Computed values

When a Zn atom (neighbours O at 1.96, 1.98 and 2.03 Å; nearest metal Ga at 2.77 Å; 1.81 Å from the defect) at an O vacancy (charge +1; the missing O was bonded to 1 Ga and 2 Zn; nearest metals Ga at 1.5 Å, Zn at 1.8 Å, Zn at 2.1 Å, Zn at 3.4 Å and Ga at 3.6 Å) in low-density amorphous structure of InGaZnO4 at 5.24 grams per cubic centimetre is calculated with r2SCAN meta-GGA (remark: a learned potential made the glass; this form is never the stable one in HSE06), the s-channel spin population in the atom's projector augmented-wave sphere is 0.072 electrons, the n_p↑ − n_p↓ within the atomic PAW sphere is 0.054 electrons and the d component of the site-projected spin magnetisation (PAW sphere) is 0.002 electrons.

We ran LAK on r2SCAN geometries on an O atom (neighbours Ga at 1.89 Å (which has 4 O), Zn at 2.01 Å (5 O), Zn at 2.12 Å (5 O), In at 2.27 Å (6 O); 2.49 Å from the defect) at interstitial H (charge 0; as H on metal; nearest metals Zn at 1.7 Å, Zn at 2.3 Å, In at 2.7 Å, Ga at 2.7 Å and Zn at 3.0 Å) in amorphous multicomponent oxide with In, Ga and Zn cations in a mole ratio of 1:1:2 (remark: a learned potential made the glass; this form is never the stable one in HSE06) and found that its s-channel spin population in the atom's projector augmented-wave sphere is 0.004 electrons and its n_p↑ − n_p↓ within the atomic PAW sphere is 0.072 electrons.

We ran HSE06 on r2SCAN geometries on an O atom (neighbours Ga at 1.84 Å (which has 5 O), Zn at 1.89 Å (4 O), Zn at 1.90 Å (3 O); 2.58 Å from the defect) at an O vacancy holding two H (charge +1; as two H on metals; the missing O was bonded to 2 Ga and 2 Zn; nearest metals Ga at 2.0 Å, Zn at 2.0 Å, Zn at 2.3 Å, Ga at 2.4 Å and Ga at 3.3 Å) in amorphous Ga-Zn oxide (Ga:Zn = 5:1) (remark: a learned potential made the glass; this form is never the stable one in HSE06) and found that its s-channel spin population in the atom's projector augmented-wave sphere is 0.003 electrons and its n_p↑ − n_p↓ within the atomic PAW sphere is 0.074 electrons.